Relaxed structures from a DFT study of Se on As's site at the Ga core of the 90° Shockley partial in GaAs (F-43m)

They can include metastable forms and reference structures, such as a clean host or a free molecule. Learned potentials proposed many of the starting structures, and made any amorphous part.

The defect in the dipole's cell (As287Ga288Se, net moment 1 μB), relaxed in r2SCAN:
576
Lattice="19.6274 -19.6999 0.0151 21.968 19.6999 -0.0305 0 0 16.0337" pbc="T T T"
As 20.43 -16.83 0.018
Ga 22.715 -15.997 0.023
As 15.676 -13.537 0.019
As 22.618 -13.543 0.01
Ga 17.994 -12.712 0.019
Ga 24.895 -12.684 0.008
As 10.982 -10.257 0.027
As 17.966 -10.251 0.012
Ga 20.283 -9.433 0.008
As 20.32 -6.976 0.005
Ga 22.637 -6.153 -0.001
Ga 29.483 -6.225 0.01
Ga 8.596 -6.121 0.022
Ga 15.702 -6.141 0.002
As 29.518 -3.787 -0.006
As 36.206 -3.763 0.009
As 8.506 -3.661 0.023
As 22.76 -3.694 -0.005
Ga 3.809 -2.873 0.022
Ga 18.191 -2.868 -0.002
As 18.535 -0.424 -0.002
Ga 1.109 0.41 0.031
As 35.44 2.815 0.015
As 7.646 2.868 -0.004
As 21.143 2.871 -0.008
As 14.36 3 -0.009
Ga 23.477 3.705 -0.012
Ga 37.745 3.701 0.003
Ga 16.645 3.755 -0.004
As 30.604 6.1 0.027
As 16.712 6.189 0.002
As 23.585 6.16 -0.006
Ga 32.943 6.95 0.009
Ga 19.007 6.996 -0.006
Ga 25.917 6.971 -0.001
As 19.023 9.442 0
As 25.949 9.434 -0.001
Ga 14.432 10.22 0.021
Ga 21.321 10.266 -0.007
Ga 28.275 10.256 0.011
As 21.279 12.72 -0.007
As 28.248 12.722 -0.002
Ga 16.676 13.496 -0.002
Ga 23.582 13.54 -0.009
As 23.474 15.996 -0.015
Ga 18.835 16.808 -0.009
As 3.453 -0.419 0.086
Ga 7.912 0.38 0.063
Ga 30.597 3.611 0.073
As 14.398 12.655 0.06
Ga 31.803 -3.008 0.161
Ga 13.893 0.616 0.267
As 32.284 -0.657 0.562
Ga 11.65 0.607 1.302
Ga 12.177 -6.053 1.946
As 12.241 -3.569 1.853
As 28.75 -0.48 1.944
As 34.68 -0.522 1.911
Ga 24.328 0.422 1.926
As 10.974 2.929 1.898
Ga 8.704 7.02 1.949
As 16.98 -16.823 2.025
Ga 19.28 -15.99 2.026
As 19.168 -13.536 2.018
As 26.048 -13.505 1.99
Ga 14.469 -12.749 2.026
Ga 21.469 -12.715 2.015
As 14.466 -10.264 2.015
As 21.436 -10.262 2.008
As 28.309 -10.253 1.985
Ga 30.62 -9.498 1.997
Ga 9.818 -9.393 2.033
Ga 16.798 -9.434 2.018
Ga 23.736 -9.436 2.005
As 30.609 -7.075 1.999
As 16.838 -6.965 2.021
As 23.763 -6.986 2.002
As 9.829 -6.899 2.021
Ga 19.174 -6.152 2.012
Ga 26.067 -6.177 1.995
As 5.026 -3.673 2.033
As 19.304 -3.692 2.015
As 26.155 -3.723 1.992
Ga 21.642 -2.858 1.997
Ga 28.459 -2.936 1.996
Ga 35.106 -2.92 2.024
Ga 14.685 -2.809 1.978
As 21.97 -0.411 1.981
Ga 17.502 0.413 2.027
Ga 39.281 0.42 1.992
As 4.238 2.868 2.006
As 17.717 2.871 2
As 24.639 2.87 1.982
Ga 34.171 3.552 2.026
Ga 20.022 3.701 1.999
Ga 27.016 3.662 1.99
Ga 6.485 3.757 1.972
Ga 13.216 3.825 1.969
As 27.092 6.134 1.997
As 34.103 6.062 2.006
As 13.275 6.241 1.999
As 20.129 6.156 1.999
Ga 29.441 6.937 2.038
Ga 15.579 6.993 2.006
Ga 22.439 6.987 1.999
As 15.582 9.427 2.019
As 22.473 9.445 2
As 29.464 9.427 2.015
Ga 17.871 10.252 2.005
Ga 24.788 10.269 2.001
As 17.828 12.698 2.004
As 24.761 12.73 1.999
Ga 20.114 13.529 1.998
Ga 27.079 13.564 2.005
As 20.003 15.979 1.99
Ga 22.282 16.814 1.988
As 21.971 19.271 1.994
Ga 32.889 -6.259 2.1
Ga 7.345 -2.799 2.071
As 15.212 -0.399 2.058
Ga 4.652 0.419 2.073
As 31.717 2.749 2.116
As 32.859 -3.832 2.184
As 7.035 -0.342 2.209
Ga 31.023 0.362 2.358
As 11.757 -0.364 3.63
Ga 11.19 -2.753 3.913
Ga 27.634 0.399 3.903
Ga 35.825 0.402 3.891
Ga 9.86 3.807 3.925
As 9.852 6.236 3.939
As 20.439 -16.827 4.029
Ga 22.725 -15.994 4.028
As 15.684 -13.539 4.024
As 22.618 -13.545 4.017
Ga 18 -12.715 4.021
Ga 24.905 -12.718 4.007
As 10.981 -10.264 4.031
As 17.972 -10.257 4.017
As 24.866 -10.274 4.006
Ga 27.16 -9.472 3.993
Ga 13.303 -9.39 4.009
Ga 20.288 -9.439 4.012
As 20.325 -6.983 4.01
As 27.158 -7.042 3.998
As 13.322 -6.899 3.985
Ga 29.468 -6.326 3.999
Ga 22.637 -6.155 4.004
Ga 15.678 -6.109 4.022
Ga 8.672 -6.006 4.031
As 29.465 -3.915 3.983
As 36.238 -3.752 4.022
As 22.755 -3.701 4
As 15.776 -3.642 4.029
As 8.7 -3.497 4.036
Ga 3.784 -2.882 4.025
Ga 25.069 -2.878 3.993
Ga 18.159 -2.848 4.015
As 3.45 -0.424 4.025
As 25.335 -0.426 3.973
As 38.183 -0.427 3.989
Ga 1.132 0.418 4.008
Ga 14.055 0.397 4.044
Ga 20.868 0.422 4.017
As 28.152 2.822 4.017
As 35.441 2.847 4.02
As 14.288 2.87 3.954
As 21.153 2.873 3.999
As 7.579 2.995 3.993
Ga 16.584 3.688 3.998
Ga 23.488 3.702 3.99
Ga 37.758 3.702 3.996
As 16.684 6.142 4.007
As 23.597 6.163 3.997
Ga 32.943 6.94 4.011
Ga 12.142 7.026 3.999
Ga 18.984 6.967 4.002
Ga 25.929 6.984 3.997
As 12.133 9.45 4.004
As 19.011 9.419 4.003
As 25.971 9.455 4
Ga 14.441 10.213 4.028
Ga 21.31 10.253 4.004
Ga 28.302 10.297 4.01
As 21.271 12.707 4.002
As 28.306 12.783 4.003
Ga 16.689 13.504 4.016
Ga 23.572 13.53 4
As 23.456 15.985 3.995
Ga 18.862 16.819 3.998
As 18.519 -0.405 4.072
Ga 30.583 3.591 4.111
As 30.601 6.085 4.066
As 14.422 12.64 4.06
Ga 31.682 -3.037 4.195
Ga 8.074 0.605 4.294
As 31.177 -0.635 4.705
Ga 10.313 0.598 5.325
As 28.874 -0.619 5.743
As 34.829 -0.464 5.928
As 10.947 2.922 5.902
As 16.973 -16.824 6.037
Ga 19.277 -15.994 6.035
As 19.164 -13.538 6.029
As 26.047 -13.501 6.023
Ga 14.508 -12.703 6.025
Ga 21.467 -12.719 6.022
As 21.432 -10.264 6.019
As 28.312 -10.254 5.996
As 14.484 -10.233 6.01
Ga 30.615 -9.473 6.022
Ga 9.817 -9.396 6.033
Ga 16.814 -9.423 6.018
Ga 23.732 -9.44 6.007
As 16.852 -6.963 6.011
As 23.757 -6.992 6.01
As 30.608 -7.047 6.027
As 9.827 -6.902 6.034
Ga 19.184 -6.151 6.012
Ga 26.062 -6.198 6.004
Ga 12.173 -6.055 6.009
As 26.133 -3.753 6.001
As 5 -3.703 6.021
As 19.312 -3.696 6.006
As 12.228 -3.566 6.005
Ga 28.436 -3.019 5.967
Ga 21.647 -2.864 6.005
Ga 35.091 -2.927 6.013
Ga 7.305 -2.818 6.019
As 21.976 -0.417 6.013
Ga 24.292 0.438 5.991
Ga 39.316 0.423 5.979
As 4.234 2.875 6.02
As 17.694 2.867 6.009
As 24.621 2.882 6.002
Ga 13.237 3.719 5.966
Ga 20.014 3.69 6.001
Ga 26.981 3.696 5.991
Ga 34.251 3.687 6.038
Ga 6.491 3.762 6.015
As 20.123 6.149 6.006
As 13.262 6.166 5.985
As 27.079 6.158 6.009
As 34.157 6.152 6.017
Ga 8.71 7.012 5.954
Ga 15.56 6.968 6.01
Ga 22.437 6.976 6.001
Ga 29.426 6.965 6.04
As 15.576 9.408 6.028
As 22.469 9.434 6.006
As 29.458 9.445 6.021
Ga 17.871 10.23 6.009
Ga 24.785 10.254 6.005
As 17.839 12.675 6.007
As 24.751 12.714 6.003
Ga 20.12 13.528 6.009
Ga 27.066 13.542 6
As 20.015 15.982 6.004
Ga 22.295 16.821 6.005
As 22.025 19.284 6.003
Ga 32.905 -6.274 6.077
As 32.874 -3.844 6.14
Ga 14.639 -2.782 6.056
As 6.752 -0.405 6.098
Ga 4.472 0.411 6.064
Ga 17.325 0.422 6.069
As 31.921 2.816 6.132
As 14.93 -0.331 6.195
Ga 32.584 0.429 6.402
As 10.205 -0.392 7.634
Ga 10.817 -2.784 7.914
As 25.496 -0.421 7.926
Ga 27.892 0.414 7.867
Ga 35.934 0.382 7.908
Ga 9.879 3.787 7.911
As 20.44 -16.826 8.045
Ga 22.724 -15.991 8.032
As 15.68 -13.532 8.035
As 22.624 -13.536 8.028
Ga 17.998 -12.709 8.033
Ga 24.9 -12.672 8.007
As 10.98 -10.252 8.042
As 17.968 -10.248 8.028
As 24.88 -10.232 8.015
Ga 13.313 -9.417 8.018
Ga 20.285 -9.431 8.022
Ga 27.184 -9.431 7.998
As 20.322 -6.974 8.021
As 27.203 -6.987 8.009
As 13.353 -6.942 7.993
Ga 22.639 -6.151 8.014
Ga 29.509 -6.197 8.024
Ga 8.594 -6.119 8.039
Ga 15.701 -6.14 8.018
As 36.228 -3.788 8.006
As 8.503 -3.658 8.041
As 15.829 -3.684 8.011
As 22.762 -3.692 8.011
As 29.566 -3.742 8.012
Ga 3.814 -2.872 8.041
Ga 18.188 -2.867 8.015
Ga 25.083 -2.862 7.998
As 18.53 -0.423 8.015
As 38.238 -0.435 7.989
Ga 20.85 0.424 7.998
As 35.45 2.823 8.03
As 7.646 2.871 7.992
As 21.141 2.872 8.009
As 28.189 2.854 7.97
As 14.357 3.001 8.007
Ga 23.475 3.707 8.004
Ga 37.759 3.709 8.017
Ga 16.643 3.755 8.014
As 30.604 6.101 8.04
As 9.848 6.214 7.951
As 16.711 6.189 8.017
As 23.584 6.162 8.011
Ga 12.149 6.988 7.985
Ga 19.007 6.996 8.012
Ga 25.915 6.973 8.015
Ga 32.941 6.956 8.019
As 12.137 9.416 7.996
As 19.023 9.442 8.018
As 25.949 9.435 8.015
Ga 14.435 10.213 8.033
Ga 21.323 10.264 8.012
Ga 28.274 10.257 8.026
As 21.283 12.717 8.014
As 28.247 12.723 8.013
Ga 16.69 13.473 8.007
Ga 23.585 13.539 8.011
As 23.479 15.994 8.009
Ga 18.852 16.8 8.006
As 3.467 -0.418 8.112
Ga 1.131 0.416 8.07
Ga 7.918 0.383 8.073
Ga 30.598 3.612 8.081
As 14.406 12.649 8.071
Ga 31.88 -3.014 8.202
Ga 13.898 0.618 8.284
As 32.439 -0.625 8.697
Ga 11.655 0.589 9.318
As 34.712 -0.611 9.781
As 12.242 -3.569 9.87
As 28.774 -0.474 9.934
Ga 24.326 0.425 9.94
As 10.968 2.919 9.894
Ga 6.452 3.795 9.895
Ga 8.713 7.024 9.944
As 16.983 -16.819 10.044
Ga 19.283 -15.985 10.043
As 19.166 -13.533 10.035
As 26.05 -13.483 10.01
Ga 14.469 -12.747 10.039
Ga 21.466 -12.709 10.025
As 14.465 -10.263 10.03
As 21.436 -10.256 10.024
As 28.308 -10.251 10
Ga 30.62 -9.504 10.01
Ga 9.818 -9.392 10.05
Ga 16.798 -9.433 10.034
Ga 23.737 -9.43 10.02
As 30.606 -7.08 10.015
As 16.838 -6.965 10.036
As 23.767 -6.98 10.017
As 9.829 -6.898 10.037
Ga 19.174 -6.151 10.027
Ga 26.073 -6.172 10.009
Ga 12.179 -6.053 9.964
As 19.303 -3.691 10.03
As 26.164 -3.717 10.003
Ga 35.106 -3.029 10.027
Ga 21.64 -2.857 10.011
Ga 28.47 -2.931 10.01
Ga 14.687 -2.812 9.996
As 21.969 -0.41 9.996
Ga 17.503 0.414 10.047
Ga 39.268 0.426 10.014
As 4.237 2.865 10.036
As 17.718 2.871 10.018
As 24.639 2.872 9.997
Ga 34.156 3.567 10.029
Ga 20.023 3.702 10.017
Ga 27.015 3.664 10.005
Ga 13.218 3.822 9.988
As 27.091 6.135 10.012
As 34.101 6.071 10.016
As 13.272 6.238 10.012
As 20.129 6.158 10.017
Ga 29.44 6.941 10.05
Ga 15.58 6.989 10.022
Ga 22.44 6.987 10.017
As 15.581 9.422 10.035
As 22.474 9.445 10.019
As 29.464 9.43 10.029
Ga 17.872 10.247 10.024
Ga 24.79 10.269 10.019
As 17.828 12.693 10.026
As 24.764 12.73 10.018
Ga 20.115 13.524 10.018
Ga 27.083 13.564 10.023
As 20.002 15.976 10.013
Ga 22.282 16.813 10.009
As 21.959 19.27 10.018
Ga 32.893 -6.302 10.118
As 5.03 -3.671 10.053
Ga 7.351 -2.8 10.094
As 15.213 -0.401 10.076
Ga 4.649 0.413 10.1
As 31.707 2.767 10.136
As 32.855 -3.876 10.228
As 7.034 -0.33 10.225
Ga 31.028 0.384 10.411
As 11.764 -0.369 11.652
Ga 11.195 -2.761 11.934
Ga 27.65 0.394 11.908
Ga 35.681 0.403 11.948
Ga 9.957 3.829 11.928
As 20.436 -16.827 12.046
Ga 22.716 -15.981 12.045
As 15.673 -13.546 12.04
As 22.608 -13.537 12.035
Ga 17.993 -12.719 12.037
Ga 24.891 -12.713 12.025
As 10.982 -10.264 12.047
As 17.967 -10.26 12.033
As 24.863 -10.272 12.023
Ga 27.159 -9.476 12.01
Ga 13.304 -9.391 12.026
Ga 20.284 -9.44 12.029
As 20.324 -6.983 12.025
As 27.155 -7.045 12.014
As 13.324 -6.9 12.002
Ga 29.466 -6.334 12.018
Ga 22.636 -6.154 12.019
Ga 15.68 -6.111 12.039
Ga 8.675 -6.013 12.05
As 29.456 -3.922 11.999
As 22.755 -3.699 12.012
As 15.779 -3.644 12.046
Ga 3.782 -2.887 12.044
Ga 25.069 -2.876 12.003
Ga 18.161 -2.848 12.032
As 3.436 -0.43 12.043
As 25.345 -0.424 11.98
As 38.072 -0.432 11.957
Ga 1.115 0.415 12.03
Ga 20.873 0.421 12.034
As 28.151 2.822 12.031
As 14.289 2.869 11.972
As 21.156 2.872 12.016
As 35.413 2.852 12.022
Se 7.575 3.027 12.013
Ga 16.587 3.689 12.016
Ga 23.491 3.701 12.007
Ga 37.749 3.694 12.008
As 16.683 6.142 12.025
As 9.836 6.244 11.953
As 23.599 6.163 12.014
Ga 32.942 6.94 12.029
Ga 12.145 7.018 12.014
Ga 18.984 6.968 12.021
Ga 25.931 6.983 12.015
As 12.127 9.441 12.02
As 19.01 9.42 12.025
As 25.972 9.454 12.018
Ga 14.44 10.196 12.047
Ga 21.309 10.252 12.023
Ga 28.303 10.294 12.027
As 21.269 12.706 12.023
As 28.308 12.781 12.02
Ga 16.682 13.492 12.038
Ga 23.571 13.528 12.019
As 23.454 15.983 12.014
Ga 18.841 16.816 12.01
As 36.222 -3.759 12.061
As 8.704 -3.5 12.056
As 18.523 -0.406 12.089
Ga 14.064 0.394 12.064
Ga 30.573 3.611 12.132
As 30.596 6.098 12.08
As 14.418 12.621 12.086
Ga 31.67 -3.048 12.225
Ga 8.123 0.524 12.314
As 31.145 -0.643 12.7
Ga 10.358 0.61 13.362
As 28.858 -0.634 13.762
As 10.942 2.932 13.934
As 16.955 -16.827 14.048
Ga 19.264 -15.999 14.049
As 19.154 -13.543 14.045
As 26.047 -13.494 14.035
Ga 14.505 -12.706 14.045
Ga 21.457 -12.72 14.045
As 21.425 -10.267 14.036
As 28.307 -10.259 14.014
As 14.483 -10.237 14.028
Ga 30.611 -9.482 14.041
Ga 16.812 -9.425 14.036
Ga 23.725 -9.444 14.026
As 30.598 -7.058 14.046
As 16.852 -6.965 14.028
As 23.749 -6.996 14.025
Ga 19.185 -6.152 14.029
Ga 26.054 -6.205 14.02
Ga 12.176 -6.059 14.028
As 26.117 -3.76 14.014
As 5 -3.704 14.038
As 19.315 -3.697 14.023
As 12.234 -3.57 14.023
Ga 28.418 -3.036 13.986
Ga 21.651 -2.865 14.02
Ga 35.056 -2.921 14.05
Ga 7.307 -2.826 14.037
As 34.748 -0.463 13.997
As 21.985 -0.418 14.028
Ga 24.304 0.434 14.006
Ga 39.231 0.413 13.981
As 4.221 2.863 14.027
As 17.697 2.866 14.025
As 24.623 2.879 14.019
Ga 13.249 3.723 13.985
Ga 20.017 3.69 14.017
Ga 26.983 3.691 14.012
As 20.125 6.149 14.023
As 34.153 6.148 14.034
As 13.259 6.168 14.006
As 27.081 6.154 14.027
Ga 8.715 7.009 13.989
Ga 15.561 6.967 14.03
Ga 22.438 6.975 14.019
As 22.47 9.433 14.023
As 29.459 9.445 14.04
Ga 17.867 10.234 14.029
Ga 24.786 10.253 14.022
As 17.83 12.681 14.035
As 24.752 12.713 14.02
Ga 20.111 13.533 14.024
Ga 27.068 13.539 14.018
As 20 15.989 14.019
Ga 22.282 16.823 14.017
As 21.967 19.282 14
Ga 9.819 -9.4 14.052
As 9.83 -6.906 14.051
Ga 32.894 -6.285 14.096
Ga 14.645 -2.783 14.073
As 6.746 -0.404 14.117
Ga 4.463 0.397 14.076
Ga 17.33 0.421 14.086
As 31.899 2.83 14.141
Ga 34.232 3.681 14.064
Ga 6.448 3.782 14.127
Ga 29.426 6.966 14.062
As 15.574 9.406 14.051
As 32.85 -3.861 14.165
As 14.935 -0.333 14.214
Ga 32.468 0.432 14.425
As 10.2 -0.391 15.652
Ga 10.82 -2.786 15.928
As 25.5 -0.425 15.946
Ga 27.898 0.407 15.897
As 24.871 -10.246 16.029
Ga 13.313 -9.419 16.037
Ga 27.173 -9.447 16.02
As 27.183 -7.008 16.026
As 13.355 -6.945 16.011
As 15.832 -3.685 16.029
Ga 25.081 -2.866 16.018
As 38.199 -0.433 16.013
Ga 20.856 0.422 16.013
Ga 35.871 0.355 16.018
As 28.19 2.849 15.991
Ga 9.878 3.79 15.959
As 9.847 6.215 15.983
Ga 12.148 6.99 16.01
As 12.136 9.417 16.016
